First-principles data

PET-OMat-S+D3(BJ) (machine-learned potential) gives CuAu-ordered AsGa2P a lowest optical phonon at the zone centre (negative if imaginary) of 81.74 cm⁻¹.